Calculated properties

r2SCAN meta-GGA predicts that Co substituting for Cu in CuInTe2 (I-42d) (1 in 8) (remark: doubtful: the k-mesh, or the interpolation on it, may be too coarse) has a lattice constant a of 6.278 Å and a lattice constant c of 12.39 Å.

HSE06 hybrid DFT predicts that the (001) surface of TiW2 (I4/mmm) (4.7 Å film) has a calculated band gap of 0.00 eV.

r²SCAN+SOC gives P substituting for B in MgRh2PtB (P4/mmm) (1 in 8) (remark: doubtful: it includes the strain energy of another functional's geometry) a substitution energy of 0.59 eV.

HSE06 hybrid DFT gives Zr2Sb (I4/mmm) a density of states within about 0.2 eV of the Fermi level of 0.499 states/eV per atom.

DFT (PBEsol) gives Al4PbTi11O2 (Pm) (close dopant pair) an interaction energy of the pair (negative for attraction) of -0.141 eV.

r²SCAN+SOC predicts that the (11-20) surface of Ga3NPSb (P3m1) (thickness t = 5.6 Å) has an electron affinity of 4.37 eV.

HISS gives Sc3Sb2S (P-3m1) a calculated band gap of 0.00 eV.

r2SCAN meta-GGA predicts that ordered La2Zn0.5Cd0.5As4 (I-42m) has a density of 6.405 g/cm³, a mean distance to the nearest neighbour of 2.780 Å, a lattice constant a of 5.678 Å, a lattice constant c of 21.44 Å, a mean distance from Zn to its 4 nearest neighbours of 2.552 Å and a mean distance from Cd to its 4 nearest neighbours of 2.660 Å.